{"formula": "Ag7MnAs4", "sg": "P-42m", "xc": "GGA-PBE", "ΔEf [eV/atom]": 0.12}
{"formula": "ordered GaTe0.25Se0.25S0.5", "sg": "No. 42", "xc": "MACE-MPA-0 (machine-learned potential)", "ΔEf [eV/atom]": -0.40}
{"formula": "Pd2Na intermetallic", "sg": "No. 194", "xc": "PET-MAD-S 1.6 (machine-learned potential)", "ΔEf [eV/atom]": -0.15}
{"formula": "indium silver selenide (InAg3Se2)", "sg": "No. 47", "xc": "DFT-LDA", "ΔEf [eV/atom]": 0.27}
{"formula": "vanadium osmium germanide (V6OsGe)", "sg": "No. 200", "xc": "GGA-PBE", "ΔEf [eV/atom]": -0.32}
{"formula": "PtPd5Ge2Si", "sg": "No. 6", "xc": "RPBE", "remark": "doubtful: it includes the strain energy of another functional's geometry", "ΔEf [eV/atom]": -0.52}
{"formula": "RhNiAl2 intermetallic", "sg": "No. 12", "xc": "GGA-PBEsol", "ΔEf [eV/atom]": -0.56}
{"formula": "InBNP", "sg": "No. 187", "xc": "DFT-LDA", "remark": "doubtful: it includes the strain energy of another functional's geometry", "ΔEf [eV/atom]": 1.90}